r2SCAN+rVV10 predicts that the (100) surface plane of Mg<sub>4</sub>Te<sub>3</sub>Se (space group P-4m2, tetragonal) has an E<sub>surf</sub> of 0.49 J/m².
r2SCAN predicts that the (112) surface plane of Ca<sub>16</sub>TiGe<sub>15</sub>O<sub>48</sub> (space group P-1, triclinic) has an E<sub>surf</sub> of 1.34 J/m².